{"compound": "Au4InSn2Sb", "space_group": "Pmm2", "method": "r²SCAN", "remark": "doubtful: the cell and its end members may not have kept one structure", "excess enthalpy over a mechanical mixture of Pmm2 Au4In3Sb and Pmm2 Au4Sn3Sb [meV per atom]": 3.344}